Calculated properties

4H-SiC [P63mc], F on C's site next to Ti on Si's site, 4H polytype, charge 0, spin 1/2, on the hexagonal site of Si and the quasi-cubic site of C, about Cs symmetry, nucleus: Ti with 3 C at 1.99 to 2.08 Å and 1 F at 2.02 Å, part of the defect and with the most spin; HSE06; net spin on the atom (in its Voronoi cell) 0.549 electrons; net s spin on the atom (in its PAW sphere) 0.006 electrons; net p spin on the atom (in its PAW sphere) 0.025 electrons; net d spin on the atom (in its PAW sphere) 0.442 electrons
HfO2 [Pca2_1], Al_Hf-Y_Hf associate, charge -1, spin 1/2, about C1 symmetry, nucleus: Y with 7 O at 2.13 to 2.56 Å, part of the defect, 2.56 Å from the atom with the most spin; DD-PBE0 on HSE06 geometries (remark: this charge is never the stable one; the electron may be partly the host's own); net spin on the atom (in its Voronoi cell) 0.002 electrons